compound  space group  experimental value  method  remark  E_form [eV/atom]
TaMoS3Se  #156  -  r2SCAN+rVV10  doubtful: it includes the strain energy of another functional's geometry  -1.0
WMoO6  P4/mmm  -  r2SCAN  doubtful: it includes the strain energy of another functional's geometry  -2.1
W2Mo2Se3Te5  #156  -  MS2  doubtful: it includes the strain energy of another functional's geometry  -0.3
Sr2TiPbO6  #123  -  LDA  doubtful: it includes the strain energy of another functional's geometry  -2.7
SnGe3SeTe3  #8  -  AM05  doubtful: it includes the strain energy of another functional's geometry  -0.2
Sn2CGe  #156  -  revPBE  -  0.7
Fe6PtPd  P4/mmm  -  vdW-DF-cx  doubtful: it includes the strain energy of another functional's geometry  0.0
YGaO3  C2/m  -  PBEsol  -  -2.8
SnZrGe2O8  #25  -  MACE-MPA-0 (machine-learned potential)  doubtful: it includes the strain energy of another functional's geometry  -2.0
ordered AlP0.5Sb0.5  #216  -  PBE  -  -0.3
TiSiC2  #115  -  r2SCAN+rVV10  -  -0.2
ZrMnAu  #12  -  PBEsol  -  -0.1
MoReS2Se2  #187  -  r2SCAN  doubtful: it includes the strain energy of another functional's geometry  -0.5
Mn5S8  C2/m  -  LDA  doubtful: it includes the strain energy of another functional's geometry  -0.7
CePd2Si2  I4/mmm  -  PBEsol  -  -0.9
HfO2  P42/nmc  HfO2 (monoclinic, P21/c): formation enthalpy -1144.7 kJ/mol, or -3.9547 eV/atom (298 K)  MS2  -  -3.5